Within SG4, VP₂ in P6/mmm is found to have a DOS within ~0.2 eV of EF of 0.829 states/eV per atom and an average electron speed at the Fermi level of 4.762 10⁵ m/s.